Computed values

RPBE on rev-vdW-DF2 geometries gives Sn adatom on free-standing O-doped 1H-TaS₂ monolayer (one upper-face S replaced by O) (remark: not checked against measurements) a crossing barrier from the upper face to the lower face, with the landed adatom as initial state of 5.40 eV and an activation energy for passing through the sheet from below, starting from the landing site of 5.45 eV.

r2SCAN+rVV10 gives one Ag atom on free-standing graphene with a V1 defect (single C vacancy) (remark: not checked against measurements) an out-of-plane migration barrier through the layer from the landing site of 2.91 eV and an energy barrier for passing through the monolayer from its lowest-energy site of 2.94 eV.

RPBE on r2SCAN+rVV10 geometries predicts that individual Pt atom on free-standing graphene with a pore-6 defect (six atoms of one ring removed), its 6 edge atoms each decorated with a single H (remark: not checked against measurements) has an out-of-plane migration barrier through the layer from the landing site of 1.13 eV.

r2SCAN+rVV10 predicts that single Fe atom on freestanding InSe monolayer with one Se vacancy in the top Se layer (remark: not checked against measurements; leaving the opening costs more) has a crossing barrier from the upper face to the lower face, with the landed adatom as initial state of 0.97 eV, an activation energy for passing through the sheet from below, starting from the landing site of 0.58 eV and an energy barrier for passing through the monolayer from its lowest-energy site of 2.02 eV.

RPBE on r2SCAN+rVV10 geometries gives a single Cd atom on free-standing graphene with an O-doped divacancy (4 rim C atoms replaced by O) (remark: not checked against measurements) an out-of-plane migration barrier through the layer from the landing site of 2.91 eV.

RPBE on r2SCAN+rVV10 geometries gives lone titanium atom on a free-standing one-layer 1H-MoSe₂ membrane with a small pore of two neighbouring missing Se columns (remark: not checked against measurements; leaving the opening costs more) an out-of-plane migration barrier through the layer from the landing site of 0.98 eV and an energy barrier for passing through the monolayer from its lowest-energy site of 0.87 eV.

rev-vdW-DF2 on r2SCAN+rVV10 geometries gives one K atom on free-standing graphene with a four-atom hole (one C and its three neighbours) (remark: not checked against measurements) an out-of-plane migration barrier through the layer from the landing site of 3.19 eV.

HSE06+rVV10 on r2SCAN+rVV10 geometries gives an isolated Sb atom on unsupported graphene with a tetravacancy centred on one C site, its three neighbours also missing (remark: not checked against measurements; leaving the opening costs more) an out-of-plane migration barrier through the layer from the landing site of 1.70 eV.

RPBE on r2SCAN+rVV10 geometries gives one Li atom on free-standing pristine monolayer h-BN, at 4% biaxial tension (remark: not checked against measurements) an out-of-plane migration barrier through the layer from the landing site of 5.34 eV.

HSE06+rVV10 on r2SCAN+rVV10 geometries predicts that one Ta atom on free-standing monolayer 1H-WS2 with two neighbouring S vacancies in the upper face (remark: not checked against measurements; from below, a trap on the path costs more to leave; the highest hop lies on one face, not in the crossing; assumes that the spin changes freely) has a crossing barrier from the upper face to the lower face, with the landed adatom as initial state of 4.65 eV and an activation energy for passing through the sheet from below, starting from the landing site of 1.18 eV.

RPBE on r2SCAN+rVV10 geometries predicts that one Ag atom on free-standing monolayer 1T-TiS2 with two S vacancies, one in each face and as close as they can be (remark: not checked against measurements; the empty opening is metastable) has an out-of-plane migration barrier through the layer from the landing site of 1.26 eV.

r2SCAN+rVV10 gives free-standing monolayer 1H-MoS₂ with a 21.8°, Mo-Mo-bonded 5-7 tilt boundary and one adsorbed Nb atom (remark: not checked against measurements; leaving the opening costs more) an out-of-plane migration barrier through the layer from the landing site of 1.14 eV.

RPBE on rev-vdW-DF2 geometries gives Ta adatom on free-standing O-doped 1H-TaS₂ monolayer (one upper-face S replaced by O) (remark: not checked against measurements) a crossing barrier from the upper face to the lower face, with the landed adatom as initial state of 2.41 eV and an activation energy for passing through the sheet from below, starting from the landing site of 2.71 eV.

HSE06+rVV10 on r2SCAN+rVV10 geometries gives single Ir atom on freestanding 1T-PtS₂ monolayer with two S vacancies at nearest sites on opposite faces (remark: not checked against measurements; the empty opening is metastable; a trap on the path costs more to leave; leaving the opening costs more) an out-of-plane migration barrier through the layer from the landing site of 1.72 eV.

rev-vdW-DF2 on r2SCAN+rVV10 geometries predicts that single Au atom on freestanding pristine monolayer 1T-PtS₂ (remark: not checked against measurements) has an out-of-plane migration barrier through the layer from the landing site of 2.41 eV.

r2SCAN+rVV10 predicts that free-standing monolayer 1H-MoS₂ with a 21.8°, Mo-Mo-bonded 5-7 tilt boundary and one adsorbed Cs atom (remark: not checked against measurements) has an out-of-plane migration barrier through the layer from the landing site of 8.19 eV.

rev-vdW-DF2 on r2SCAN+rVV10 geometries predicts that one gallium atom on an unsupported, defect-free monolayer of GaSe (remark: not checked against measurements) has an out-of-plane migration barrier through the layer from the landing site of 1.59 eV.

RPBE on r2SCAN+rVV10 geometries predicts that one Rh atom on substrate-free monolayer 1H-MoSe₂ with one vacant Mo site (remark: not checked against measurements; a trap on the path costs more to leave; leaving the opening costs more) has an out-of-plane migration barrier through the layer from the landing site of 0.33 eV.

RPBE on r2SCAN+rVV10 geometries gives Rh adatom on free-standing O-doped 1H-MoTe₂ monolayer (one upper-face Te replaced by O) (remark: not checked against measurements; a trap on the path costs more to leave; from below, a trap on the path costs more to leave) a crossing barrier from the upper face to the lower face, with the landed adatom as initial state of 0.40 eV and an activation energy for passing through the sheet from below, starting from the landing site of 0.70 eV.

r2SCAN+rVV10 gives an isolated Ni atom on suspended defect-free graphene, strained 6% biaxially in tension (remark: not checked against measurements) an out-of-plane migration barrier through the layer from the landing site of 2.86 eV.

RPBE on r2SCAN+rVV10 geometries predicts that single Ru atom on freestanding 1T-PtS₂ monolayer with two S vacancies at nearest sites on opposite faces (remark: not checked against measurements; the empty opening is metastable; a trap on the path costs more to leave; assumes that the spin changes freely; leaving the opening costs more) has an out-of-plane migration barrier through the layer from the landing site of 0.72 eV.

RPBE on r2SCAN+rVV10 geometries gives one Ni adatom on free-standing monolayer h-BN with a four-atom hole (one N and its three neighbours) whose 6 rim atoms are replaced by O (remark: not checked against measurements) an out-of-plane migration barrier through the layer from the landing site of 0.62 eV.

HSE06+rVV10 on r2SCAN+rVV10 geometries gives lone lithium atom on a free-standing one-layer 1H-MoSe₂ membrane with a small pore of two neighbouring missing Se columns (remark: not checked against measurements; assumes that the spin changes freely) an out-of-plane migration barrier through the layer from the landing site of 0.86 eV.

rev-vdW-DF2 on r2SCAN+rVV10 geometries predicts that one Pt atom on free-standing monolayer GaSe with one Se vacancy in the upper face (remark: not checked against measurements; the path crosses beside the opening; a trap on the path costs more to leave; from below, a trap on the path costs more to leave) has a crossing barrier from the upper face to the lower face, with the landed adatom as initial state of 2.83 eV and an activation energy for passing through the sheet from below, starting from the landing site of 0.26 eV.

HSE06+rVV10 on r2SCAN+rVV10 geometries gives single Hf atom on suspended h-BN monolayer with a tetravacancy centred on one N whose 6 edge atoms are each terminated by one H (remark: not checked against measurements; a trap on the path costs more to leave) an out-of-plane migration barrier through the layer from the landing site of 1.33 eV.

RPBE on r2SCAN+rVV10 geometries gives one vanadium atom on an unsupported, defect-free monolayer of GaSe (remark: not checked against measurements; a trap on the path costs more to leave; the highest hop lies on one face, not in the crossing) an out-of-plane migration barrier through the layer from the landing site of 0.02 eV.

HSE06+rVV10 on r2SCAN+rVV10 geometries gives single Ag atom on freestanding pristine monolayer 1T-HfSe₂ (remark: not checked against measurements; may not be converged) an out-of-plane migration barrier through the layer from the landing site of 2.68 eV.

HSE06+rVV10 on r2SCAN+rVV10 geometries gives one Ru atom on free-standing pristine monolayer h-BN, at 6% biaxial tension (remark: not checked against measurements) an out-of-plane migration barrier through the layer from the landing site of 3.31 eV.

RPBE on r2SCAN+rVV10 geometries gives one K atom on free-standing monolayer 1H-MoS2 with two neighbouring S vacancies in the upper face (remark: not checked against measurements) a crossing barrier from the upper face to the lower face, with the landed adatom as initial state of 9.57 eV and an activation energy for passing through the sheet from below, starting from the landing site of 9.36 eV.

RPBE on r2SCAN+rVV10 geometries predicts that one Ni atom on free-standing pristine monolayer GaSe (remark: not checked against measurements; a trap on the path costs more to leave) has an out-of-plane migration barrier through the layer from the landing site of 0.61 eV.

rev-vdW-DF2 on r2SCAN+rVV10 geometries gives one Ni atom on free-standing monolayer 1H-MoS2 with three empty S columns about one ring (remark: not checked against measurements; assumes that the spin changes freely; leaving the opening costs more) an out-of-plane migration barrier through the layer from the landing site of 0.59 eV.

HSE06+rVV10 on r2SCAN+rVV10 geometries gives one Cd atom on free-standing monolayer h-BN with a single B vacancy (remark: not checked against measurements; leaving the opening costs more) an out-of-plane migration barrier through the layer from the landing site of 1.65 eV.